Crystal	Space group	Method	Computed minimum direct energy gap [eV]
PbCaTeO6	P312	DD-PBE0	4.189